First-principles data

Ba2GdO4 (I4/mmm) by r2SCAN meta-GGA → magnetisation 0.54 T, spin polarisation at Fermi level 100 %
monoclinic Li3PuTi2Se6 (C2/m) by r2SCAN meta-GGA → magnetisation 0.33 T, spin polarisation at Fermi level 100 %